Q: What does r2SCAN on HSE06 geometries give for germanium incorporated on the aluminum sublattice next to boron incorporated on the aluminum sublattice (Ge_Al–B_Al) in wurtzite AlN (charge 0, spin 1/2, about C1 symmetry, nucleus: N with 3 Al at 1.85 to 1.89 Å and 1 Ge at 2.03 Å, 2.03 Å from the atom with the most spin) (remark: this charge is never the stable one; in a test radical the isotropic part was over 25% off the all-electron value)?
A: The isotropic ¹⁴N hyperfine coupling a is 85.5 MHz and the axial ¹⁴N hyperfine coupling b (A∥ = a + 2b) is 7.94 MHz.

Task: estimate the hybrid DFT (HSE06) result for Ge on Ga's site next to a vacancy of N in wurtzite GaN (P63mc) (charge +1, spin 1/2, about C3v symmetry, nucleus: N with 4 Ga at 1.94 to 1.95 Å, 4.93 Å from the atom with the most spin, mean of 3 alike).
Answer: isotropic ¹⁴N hyperfine coupling a 15.4 MHz, axial ¹⁴N hyperfine coupling b (A∥ = a + 2b) 1.92 MHz, quadrupole coupling eQVzz/h of ¹⁴N 0.42 MHz, field-gradient asymmetry η 0.03, net spin on the atom (in its Voronoi cell) 0.041 electrons and net s spin on the atom (in its PAW sphere) 0.005 electrons

Q: What does DD-PBE0 on HSE06 geometries give for the hydrogen interstitial next to carbon incorporated on the boron sublattice (H_i–C_B) in h-BN (P63/mmc) (at the measured lattice, charge +1, spin 1/2, about C3v symmetry, nucleus: N with 1 C at 1.43 Å and 2 B at 1.47 Å, 2.03 Å from the atom with the most spin, mean of 3 alike) (remark: this charge is never the stable one)?
A: The isotropic ¹⁴N hyperfine coupling a is 10.9 MHz, the axial ¹⁴N hyperfine coupling b (A∥ = a + 2b) is 8.89 MHz, the quadrupole coupling eQVzz/h of ¹⁴N is 2.66 MHz and the net spin on the atom (in its Voronoi cell) is 0.158 electrons.